{"formula": "Bi2PtRbCs", "sg": "Cmcm, #63", "xc": "PET-OMat-S (machine-learned potential)", "shear modulus (Hill average) [GPa]": 5.99, "Young's modulus (Hill average) [GPa]": 15.70, "highest zone-centre vibration of the computed cell [cm⁻¹]": 171.2, "Poisson's ratio (Hill average)": 0.311, "longitudinal speed of sound in a polycrystal [km/s]": 1.808, "transverse speed of sound in a polycrystal [km/s]": 0.947}
{"formula": "Pt3IrCa2Si4", "sg": "C222, #21", "xc": "HSEsol", "density of states within about 0.4 eV of the Fermi level [states/eV per atom]": 0.258}
{"formula": "Cu3LaS3", "sg": "R-3, #148", "xc": "r²SCAN0", "calculated widest gap near the Fermi level [eV]": 3.045, "calculated gap between filled and empty levels [eV]": 3.045}
{"formula": "Al3Cu3Ni2(10-10) surface", "sg": "P-62m, #189", "case": "t_film = 5.6 Å", "xc": "r2SCAN", "calculated band gap [eV]": 0.00}
{"formula": "In4PSb3", "sg": "R3m", "case": "(11-20) surface, 9.0 Å film", "xc": "HSE06", "calculated smallest direct gap [eV]": 1.367}
{"formula": "SnPb3MgS5(11-20) surface", "sg": "R3m, #160", "case": "t_film = 8.1 Å", "xc": "HSE06", "remark": "doubtful: the cells may differ in a second way, such as a distortion that only some of them made, so their differences needn't come from the stated change", "calculated band gap [eV]": 2.12}
{"formula": "AuLaAs", "sg": "P6_3/mmc, #194", "xc": "mBEEF", "density of states within about 0.4 eV of the Fermi level [states/eV per atom]": 0.628}
{"formula": "W2Mo3S4Se6", "sg": "Cm", "case": "sheet, 1 layer", "xc": "r²SCAN+D3(BJ)-ATM", "remark": "doubtful: it includes the strain energy of another functional's geometry", "energy of formation [eV/atom]": -0.78}
{"formula": "Al4Ni8Ti2ScZr", "sg": "I4/mmm, #139", "xc": "r2SCAN", "density of states within about 0.4 eV of the Fermi level [states/eV per atom]": 0.670, "energy of mixing from ScTiNi4Al2 and ZrTiNi4Al2 in the P4/mmm structure [meV/atom]": -1.298}
{"formula": "RuFe3Y2As2P2", "sg": "C2, #5", "xc": "LDA", "density of states within about 0.4 eV of the Fermi level [states/eV per atom]": 0.587}
{"formula": "Mo2VTiN4(11-20) surface", "sg": "P-6m2, #187", "case": "t_film = 5.6 Å", "xc": "r2SCAN", "mean distance to the nearest neighbour [Å]": 1.977, "distance between the film's outermost nuclei [Å]": 4.194, "shortest distance between two atoms [Å]": 1.877}
{"formula": "GaMoNbTi", "sg": "P4mm, #99", "xc": "PBEsol", "density of states within about 0.4 eV of the Fermi level [states/eV per atom]": 0.522}
{"formula": "InPd7Sb2", "sg": "I4/mmm, #139", "xc": "optB88-vdW", "density of states within about 0.2 eV of the Fermi level [states/eV per atom]": 0.327}
{"formula": "RhIr2", "sg": "P4/mmm, #123", "case": "neutral vacancy on the iridium sublattice (next to 12 Ir), cell size N_atoms = 54", "xc": "r2SCAN", "density of states within about 0.4 eV of the Fermi level [states/eV per atom]": 1.052}
{"formula": "GaCuZr4", "sg": "P4/mcc, #124", "xc": "PBEsol", "lowest optical phonon at the zone centre (negative if imaginary) [cm⁻¹]": 92.25}
{"formula": "Au2Y3Ge4(010) surface", "sg": "C2/m, #12", "case": "t_film = 4.4 Å", "xc": "PBEsol", "surface energy [J/m2]": 1.09}